Calculated properties

amorphous InGaZnO4 (cooled at 270 K/ps), O atom (bonded to 1 Ga and 2 Zn; 3.33 Å from the defect) at an O vacancy holding two H (charge +2; as one H on metal and a hydroxyl; the missing O was bonded to 2 In and 2 Ga; nearest metals Ga at 1.8 Å, In at 2.0 Å, Ga at 2.4 Å, In at 2.6 Å and In at 3.7 Å)
functional: DFT-r2SCAN
remark: not checked against measurements; a learned potential made the glass; without the cell's charged background, about 0.2 eV higher per unit of positive charge; with the core hole its sign may differ
O 1s BE shift (initial state only) vs. mean O BE of the defect-free film: 0.08 eV
initial-state ΔBE(O 1s) vs. the same atom without the defect: 0.33 eV